Relaxed structures from a DFT study of Si on Ga's site at the P core of the perfect 60° dislocation in GaP (F-43m)

They can include metastable forms and reference structures, such as a clean host or a free molecule. Learned potentials proposed many of the starting structures, and made any amorphous part.

The defect in the dipole's cell (Ga287P288Si, charge -1), relaxed in r2SCAN:
576
Lattice="18.2202 -18.9769 -0.8794 21.7806 18.9769 0.4988 0 0 15.4207" pbc="T T T"
P 23.836 -0.407 -0.217
P 22.117 -3.56 0.007
Ga 17.626 -2.762 -0.013
Ga 24.338 -2.745 0.009
P 20.064 -6.719 0.147
Ga 22.284 -5.926 0.129
P 15.473 -3.61 0.069
P 19.853 -16.201 0.188
Ga 15.491 -15.424 0.239
Ga 22.136 -15.403 0.19
P 22.295 -13.031 0.219
Ga 17.856 -12.251 0.244
Ga 24.568 -12.269 0.239
P 17.901 -9.888 0.246
P 24.62 -9.874 0.217
Ga 20.117 -9.085 0.205
P 26.881 -6.64 0.193
Ga 15.64 -5.961 0.203
P 29.18 -3.281 0.164
P 15.644 -13.061 0.301
Ga 26.876 -9.06 0.256
Ga 29.139 -5.734 0.256
P 10.7 -0.794 0.253
Ga 13.52 -9.145 0.359
P 13.476 -6.81 0.36
Si 11.166 -2.989 0.357
Ga 31.649 -2.619 0.446
P 11.323 -9.911 0.48
Ga 9.124 -6.167 0.577
P 38.919 -0.416 0.619
P 32.303 -0.315 0.646
Ga 34.592 0.402 0.625
P 6.893 -6.772 0.691
P 9.144 -3.849 0.683
Ga 4.987 -2.737 0.84
P 35.059 2.747 0.795
Ga 33.105 6.746 0.923
P 5.53 -0.415 1.031
Ga 1.186 0.429 1.003
Ga 30.881 3.79 0.967
P 30.882 6.095 1.03
Ga 7.859 0.308 1.051
P 8.483 2.635 1.111
Ga 28.67 9.879 1.128
P 28.717 3.033 1.187
P 10.877 5.78 1.22
Ga 26.492 6.823 1.23
P 13.133 9.088 1.237
P 26.459 9.151 1.233
Ga 10.907 3.333 1.25
P 24.335 5.949 1.321
Ga 13.127 6.665 1.29
P 19.876 9.08 1.334
Ga 15.391 9.879 1.304
Ga 22.093 9.886 1.312
P 15.457 12.268 1.303
P 22.151 12.25 1.335
Ga 17.728 13.036 1.346
Ga 24.363 13.076 1.3
P 15.623 2.732 1.424
Ga 17.843 3.547 1.45
Ga 24.476 3.591 1.381
P 17.694 5.916 1.367
Ga 19.915 6.713 1.365
P 17.933 15.402 1.397
P 24.544 15.434 1.373
Ga 20.214 16.218 1.411
P 13.872 -0.498 1.525
P 22.315 2.755 1.467
Ga 16.029 0.381 1.605
P 20.52 -0.418 1.688
P 27.156 -0.334 1.7
Ga 22.693 0.405 1.674
Ga 29.115 0.817 1.737
P 18.752 -3.569 1.938
Ga 20.945 -2.764 1.906
P 25.574 -3.503 1.98
Ga 14.351 -2.796 1.96
Ga 27.837 -2.627 2.018
Ga 18.78 -15.402 2.124
Ga 21.187 -12.24 2.147
P 21.239 -9.869 2.135
Ga 23.481 -9.081 2.135
P 16.743 -6.742 2.133
P 23.446 -6.702 2.073
Ga 18.935 -5.93 2.066
Ga 25.685 -5.882 2.097
P 16.54 -16.228 2.154
P 18.948 -13.038 2.165
Ga 14.583 -12.255 2.244
P 27.997 -9.908 2.203
Ga 16.802 -9.099 2.179
P 30.269 -6.608 2.213
P 12.226 -3.692 2.219
P 14.608 -9.909 2.274
Ga 12.358 -6.048 2.28
Ga 32.562 -5.88 2.344
Ga 10.221 -9.18 2.431
P 32.731 -3.5 2.384
Ga 35.076 -2.752 2.448
P 10.197 -6.866 2.49
P 35.616 -0.423 2.546
Ga 5.848 -5.966 2.646
Ga 37.883 0.402 2.554
Ga 31.337 0.648 2.611
P 5.958 -3.624 2.729
Ga 8.163 -2.946 2.682
Ga 34.073 3.614 2.745
P 34.164 5.952 2.829
P 2.224 -0.389 2.924
P 31.875 2.933 2.86
P 8.775 -0.686 2.999
Ga 4.507 0.425 2.962
P 5.01 2.762 2.996
Ga 7.357 3.484 3.036
Ga 29.788 6.824 2.983
P 29.768 9.14 3.034
Ga 27.655 3.773 3.13
P 7.463 5.88 3.053
P 27.588 6.09 3.145
Ga 9.747 6.639 3.127
Ga 12.01 9.938 3.145
P 12.175 2.623 3.212
P 14.304 5.894 3.241
P 16.522 9.081 3.241
P 23.186 9.094 3.233
Ga 25.376 9.923 3.174
P 25.416 12.267 3.211
Ga 12.635 0.261 3.349
P 25.574 2.799 3.316
Ga 14.415 3.507 3.312
P 21.037 5.924 3.298
Ga 16.546 6.701 3.281
Ga 23.232 6.735 3.251
Ga 18.763 9.87 3.261
P 18.831 12.24 3.272
Ga 21.07 13.046 3.271
P 21.273 15.41 3.329
Ga 23.516 16.249 3.315
P 19.001 2.752 3.401
Ga 21.194 3.56 3.379
P 17.189 -0.42 3.579
P 23.839 -0.405 3.639
Ga 19.369 0.398 3.578
Ga 25.993 0.464 3.584
Ga 17.603 -2.762 3.836
P 15.442 -3.603 3.916
P 22.117 -3.56 3.862
Ga 24.337 -2.745 3.865
P 19.855 -16.201 4.043
Ga 22.137 -15.403 4.047
P 20.062 -6.718 4.003
P 26.881 -6.639 4.048
Ga 22.283 -5.926 3.985
P 29.179 -3.281 4.02
Ga 15.49 -15.424 4.095
P 22.296 -13.032 4.075
Ga 24.569 -12.269 4.095
Ga 17.856 -12.25 4.1
P 17.9 -9.886 4.102
P 24.621 -9.874 4.073
Ga 20.117 -9.085 4.061
Ga 26.876 -9.059 4.112
Ga 15.629 -5.953 4.055
Ga 29.139 -5.734 4.111
P 10.67 -0.645 4.127
P 15.644 -13.061 4.157
Ga 13.512 -9.119 4.207
P 13.458 -6.778 4.203
Ga 11.17 -2.909 4.236
P 11.323 -9.907 4.337
Ga 31.648 -2.619 4.302
Ga 9.101 -6.139 4.445
P 6.881 -6.785 4.55
P 38.921 -0.416 4.474
P 32.297 -0.313 4.499
Ga 34.589 0.402 4.48
P 9.098 -3.847 4.56
Ga 5 -2.741 4.69
P 35.058 2.747 4.651
Ga 30.882 3.79 4.822
Ga 33.105 6.75 4.778
P 5.532 -0.421 4.888
Ga 7.868 0.311 4.906
Ga 1.188 0.429 4.858
P 30.883 6.095 4.885
P 8.489 2.639 4.967
P 28.719 3.028 5.045
Ga 28.662 9.874 4.985
Ga 10.911 3.333 5.1
P 10.88 5.784 5.075
Ga 13.127 6.67 5.146
Ga 26.488 6.821 5.084
P 13.134 9.091 5.093
P 26.452 9.146 5.088
Ga 24.474 3.589 5.237
P 17.696 5.918 5.222
P 24.332 5.947 5.176
Ga 19.916 6.714 5.22
P 19.877 9.081 5.189
Ga 15.392 9.881 5.16
Ga 22.094 9.887 5.167
P 15.458 12.269 5.158
P 22.153 12.251 5.189
Ga 17.729 13.037 5.201
Ga 24.365 13.076 5.154
P 24.552 15.432 5.222
P 15.624 2.737 5.278
P 22.313 2.754 5.322
Ga 17.844 3.549 5.306
P 17.934 15.403 5.252
Ga 20.215 16.218 5.266
P 13.866 -0.499 5.371
P 20.518 -0.418 5.543
Ga 16.018 0.382 5.462
Ga 22.691 0.404 5.528
P 27.157 -0.335 5.558
Ga 29.11 0.821 5.643
P 18.741 -3.568 5.788
P 25.573 -3.504 5.836
Ga 14.347 -2.8 5.838
Ga 20.937 -2.765 5.758
P 23.445 -6.702 5.928
Ga 18.928 -5.928 5.92
Ga 27.837 -2.628 5.875
P 16.54 -16.228 6.009
Ga 18.78 -15.403 5.979
P 18.948 -13.037 6.02
Ga 21.187 -12.24 6.003
P 21.238 -9.869 5.991
Ga 16.798 -9.094 6.032
Ga 23.481 -9.082 5.991
P 16.735 -6.738 5.985
Ga 25.684 -5.882 5.953
Ga 14.58 -12.245 6.095
P 14.602 -9.897 6.122
P 27.998 -9.907 6.058
P 30.27 -6.607 6.069
P 12.257 -3.71 6.129
Ga 12.364 -6.032 6.156
Ga 32.563 -5.879 6.2
P 32.732 -3.5 6.238
Ga 10.219 -9.17 6.286
P 10.2 -6.86 6.341
Ga 35.078 -2.752 6.304
P 35.617 -0.422 6.4
Ga 37.884 0.401 6.409
Ga 5.841 -5.967 6.502
Ga 8.144 -2.963 6.531
Ga 31.347 0.649 6.472
P 5.937 -3.627 6.597
Ga 34.074 3.617 6.6
P 31.876 2.936 6.716
P 34.163 5.955 6.684
P 2.225 -0.391 6.78
Ga 4.508 0.42 6.815
Ga 29.788 6.825 6.838
P 8.767 -0.699 6.855
P 5.012 2.759 6.85
Ga 7.36 3.484 6.889
P 7.464 5.88 6.909
P 29.767 9.14 6.889
Ga 27.653 3.777 6.983
P 27.586 6.093 6.999
Ga 9.749 6.64 6.981
Ga 12.01 9.94 7
Ga 25.374 9.921 7.03
P 12.172 2.621 7.064
P 14.303 5.894 7.096
Ga 16.545 6.701 7.136
Ga 23.231 6.734 7.106
P 16.522 9.081 7.097
P 23.184 9.093 7.089
Ga 18.763 9.87 7.116
P 18.831 12.24 7.127
P 25.411 12.263 7.068
Ga 21.071 13.046 7.125
Ga 12.619 0.256 7.186
P 25.574 2.797 7.171
Ga 14.411 3.506 7.165
Ga 21.194 3.56 7.235
P 21.036 5.923 7.153
P 21.277 15.409 7.182
Ga 23.521 16.248 7.166
P 19.001 2.752 7.257
P 17.189 -0.421 7.433
Ga 19.367 0.398 7.434
Ga 25.988 0.461 7.439
P 23.834 -0.407 7.494
P 22.11 -3.56 7.716
Ga 17.614 -2.762 7.701
Ga 24.333 -2.746 7.719
Ga 22.28 -5.925 7.839
P 15.462 -3.602 7.784
P 19.855 -16.203 7.898
Ga 15.49 -15.42 7.949
Ga 22.139 -15.406 7.901
P 22.297 -13.034 7.929
P 24.621 -9.876 7.928
Ga 20.114 -9.083 7.915
P 20.058 -6.717 7.857
P 26.881 -6.641 7.904
Ga 15.629 -5.951 7.914
P 29.18 -3.281 7.875
P 15.642 -13.055 8.009
Ga 24.569 -12.271 7.951
Ga 17.855 -12.247 7.954
P 17.897 -9.884 7.956
Ga 26.876 -9.06 7.968
Ga 29.139 -5.734 7.967
P 10.664 -0.657 7.981
Ga 13.514 -9.123 8.068
P 13.462 -6.789 8.069
Ga 11.186 -2.924 8.093
P 11.322 -9.906 8.19
Ga 31.65 -2.619 8.157
Ga 9.102 -6.139 8.294
P 38.922 -0.417 8.329
Ga 34.593 0.403 8.335
P 6.881 -6.786 8.403
P 9.102 -3.848 8.409
P 32.305 -0.314 8.357
Ga 4.985 -2.743 8.55
P 35.059 2.748 8.505
Ga 33.105 6.752 8.632
P 5.53 -0.424 8.745
Ga 1.19 0.427 8.713
Ga 30.881 3.791 8.677
P 30.883 6.096 8.74
Ga 7.868 0.308 8.755
P 8.488 2.637 8.822
Ga 28.661 9.874 8.839
P 28.717 3.033 8.897
P 10.88 5.783 8.93
Ga 26.488 6.819 8.941
P 13.134 9.091 8.948
P 26.452 9.144 8.944
Ga 10.909 3.331 8.95
P 24.332 5.946 9.031
Ga 13.127 6.669 9
P 19.875 9.079 9.045
Ga 15.392 9.881 9.015
Ga 22.092 9.885 9.023
P 22.149 12.249 9.045
P 15.458 12.269 9.014
Ga 24.361 13.074 9.01
P 15.621 2.733 9.132
Ga 24.473 3.588 9.092
P 17.694 5.916 9.077
Ga 19.914 6.712 9.076
Ga 17.729 13.037 9.056
P 17.936 15.402 9.107
P 24.541 15.431 9.083
Ga 20.219 16.217 9.121
P 13.863 -0.506 9.218
P 22.313 2.753 9.178
Ga 17.841 3.547 9.16
Ga 16.013 0.378 9.313
P 20.517 -0.419 9.399
P 27.155 -0.334 9.411
Ga 22.69 0.403 9.385
Ga 29.115 0.817 9.444
Ga 20.939 -2.765 9.618
P 18.744 -3.569 9.653
P 25.573 -3.504 9.689
Ga 14.345 -2.804 9.694
Ga 27.836 -2.627 9.728
Ga 18.78 -15.402 9.832
P 21.238 -9.869 9.844
Ga 23.48 -9.081 9.844
P 16.736 -6.739 9.843
P 23.444 -6.702 9.781
Ga 18.929 -5.928 9.778
Ga 25.683 -5.882 9.807
P 16.54 -16.227 9.862
P 18.947 -13.037 9.873
Ga 21.186 -12.24 9.856
P 27.997 -9.911 9.914
Ga 16.798 -9.095 9.889
P 30.269 -6.609 9.924
Ga 14.58 -12.248 9.953
P 14.603 -9.901 9.982
Ga 12.364 -6.033 10.014
P 12.255 -3.71 10.013
Ga 10.219 -9.173 10.139
Ga 32.562 -5.88 10.055
P 32.732 -3.501 10.094
P 10.2 -6.863 10.193
Ga 35.078 -2.752 10.158
P 35.617 -0.422 10.256
Ga 37.883 0.402 10.263
Ga 31.336 0.648 10.321
Ga 5.841 -5.968 10.353
Ga 8.145 -2.97 10.37
P 5.937 -3.628 10.452
Ga 34.072 3.615 10.454
P 34.163 5.953 10.537
P 2.226 -0.391 10.638
P 31.874 2.933 10.57
P 8.769 -0.706 10.705
Ga 4.51 0.418 10.671
P 5.011 2.757 10.707
Ga 7.359 3.478 10.744
Ga 29.788 6.823 10.693
P 29.767 9.138 10.743
Ga 27.655 3.773 10.84
P 7.465 5.875 10.766
Ga 9.749 6.634 10.838
P 12.171 2.618 10.918
P 27.587 6.089 10.855
P 23.183 9.091 10.944
Ga 12.01 9.937 10.856
Ga 25.373 9.92 10.884
P 25.41 12.262 10.923
Ga 12.617 0.254 11.027
P 25.573 2.798 11.026
Ga 14.41 3.503 11.019
P 14.302 5.891 10.951
P 21.035 5.921 11.009
Ga 16.544 6.699 10.991
Ga 23.23 6.732 10.961
P 16.521 9.079 10.952
Ga 18.762 9.869 10.971
P 18.83 12.238 10.983
Ga 21.069 13.045 10.982
P 21.275 15.409 11.041
Ga 23.519 16.247 11.027
P 18.998 2.749 11.112
Ga 21.191 3.558 11.09
P 17.184 -0.424 11.287
P 23.839 -0.406 11.349
Ga 19.364 0.395 11.289
Ga 25.993 0.463 11.294
P 22.118 -3.56 11.571
Ga 17.605 -2.765 11.563
Ga 24.338 -2.745 11.574
P 20.062 -6.719 11.711
Ga 22.283 -5.926 11.694
P 15.445 -3.605 11.651
P 29.179 -3.282 11.729
P 19.854 -16.201 11.752
Ga 15.49 -15.424 11.803
Ga 22.136 -15.403 11.754
P 22.295 -13.032 11.783
Ga 17.856 -12.25 11.808
Ga 24.568 -12.269 11.804
P 17.9 -9.887 11.81
P 24.62 -9.874 11.782
Ga 20.116 -9.085 11.77
Ga 26.876 -9.06 11.821
P 26.881 -6.64 11.758
Ga 15.631 -5.954 11.773
Ga 29.138 -5.734 11.821
P 10.663 -0.645 11.839
P 15.644 -13.061 11.864
Ga 13.514 -9.127 11.926
P 13.463 -6.789 11.927
P 11.323 -9.911 12.043
Ga 11.171 -2.912 11.954
Ga 31.648 -2.619 12.012
Ga 9.101 -6.146 12.142
P 38.919 -0.416 12.184
P 32.297 -0.313 12.209
Ga 34.589 0.402 12.189
P 6.881 -6.788 12.256
P 9.097 -3.853 12.257
Ga 4.994 -2.745 12.407
P 35.058 2.747 12.36
Ga 30.881 3.789 12.532
Ga 33.105 6.746 12.486
P 5.534 -0.426 12.605
Ga 7.878 0.293 12.609
Ga 1.186 0.429 12.567
P 30.882 6.094 12.595
P 8.485 2.625 12.681
Ga 28.662 9.871 12.692
P 28.719 3.028 12.755
Ga 10.904 3.314 12.807
P 10.879 5.772 12.787
Ga 26.488 6.819 12.794
P 13.132 9.086 12.804
P 26.451 9.144 12.798
Ga 24.474 3.588 12.947
P 17.692 5.913 12.933
P 24.332 5.946 12.886
Ga 13.124 6.663 12.856
Ga 19.913 6.71 12.931
P 19.875 9.078 12.9
Ga 15.391 9.878 12.87
Ga 22.092 9.884 12.878
P 22.15 12.249 12.901
P 15.457 12.267 12.869
Ga 17.728 13.035 12.912
Ga 24.362 13.074 12.866
P 24.547 15.43 12.942
P 15.617 2.726 12.988
P 22.313 2.754 13.032
Ga 17.838 3.543 13.016
P 17.933 15.402 12.962
Ga 20.214 16.218 12.976
P 13.854 -0.508 13.078
Ga 16.013 0.371 13.17
Ga 22.692 0.404 13.238
P 20.519 -0.42 13.252
P 27.156 -0.335 13.268
Ga 29.111 0.82 13.342
P 18.755 -3.571 13.503
P 25.574 -3.504 13.545
Ga 20.947 -2.765 13.47
P 23.446 -6.702 13.637
Ga 18.935 -5.931 13.632
Ga 14.342 -2.793 13.57
Ga 27.837 -2.628 13.584
P 16.54 -16.228 13.718
Ga 18.78 -15.402 13.688
P 18.947 -13.038 13.729
Ga 21.186 -12.24 13.712
P 21.239 -9.869 13.7
Ga 16.802 -9.1 13.744
Ga 23.481 -9.082 13.699
P 16.743 -6.744 13.696
Ga 25.684 -5.882 13.662
Ga 14.583 -12.255 13.806
P 14.608 -9.909 13.835
P 27.997 -9.91 13.768
P 30.269 -6.609 13.779
Ga 12.366 -6.072 13.88
Ga 32.562 -5.88 13.91
P 12.224 -3.729 13.902
P 32.73 -3.501 13.948
Ga 10.22 -9.189 13.992
P 10.198 -6.878 14.04
Ga 35.076 -2.752 14.013
P 35.616 -0.422 14.11
Ga 37.882 0.402 14.118
Ga 5.842 -5.975 14.206
Ga 8.145 -2.982 14.213
Ga 31.344 0.648 14.181
P 5.941 -3.635 14.316
Ga 34.074 3.615 14.31
P 31.876 2.934 14.426
P 34.164 5.952 14.393
P 2.222 -0.39 14.491
Ga 4.503 0.425 14.521
Ga 29.787 6.821 14.548
P 8.77 -0.73 14.582
P 5.008 2.762 14.56
Ga 7.356 3.483 14.597
P 7.463 5.878 14.618
P 29.766 9.136 14.598
Ga 27.653 3.776 14.693
P 27.585 6.092 14.709
Ga 9.747 6.636 14.69
Ga 12.01 9.938 14.71
Ga 25.375 9.919 14.74
P 12.154 2.587 14.786
P 14.296 5.878 14.806
Ga 16.54 6.692 14.847
Ga 23.231 6.733 14.817
P 16.518 9.074 14.807
P 23.184 9.092 14.799
Ga 18.76 9.866 14.826
P 18.829 12.237 14.838
P 25.411 12.262 14.779
Ga 21.068 13.044 14.837
Ga 12.65 0.233 14.922
P 25.574 2.798 14.881
Ga 14.403 3.485 14.878
Ga 21.194 3.559 14.945
P 21.036 5.922 14.864
P 21.273 15.409 14.895
Ga 23.515 16.249 14.88
P 19.001 2.751 14.967
P 17.191 -0.424 15.141
Ga 19.37 0.397 15.143
Ga 25.989 0.461 15.149
